The etch step (*CH2)(*O)2SiF + H(g) → (*CH2)(*O)SiHF + *O• (H• breaking the Si-O back bond, from the Si side; CH2 in place of one of the site's O neighbours) on hydroxylated (101) face of α-cristobalite (SiO2) bearing 4.9 Q³ silanols per nm² (A_cell = 1.63 nm²) was studied in r2SCAN+rVV10 (remark: not checked against measurements), where its initial-state adsorption energy E_ad (negative for binding) equals -0.09 eV, its energy of the product state with respect to the non-interacting reactants equals 1.96 eV and its relative energy of the product at the best site found (separated reactants as zero) equals 1.89 eV.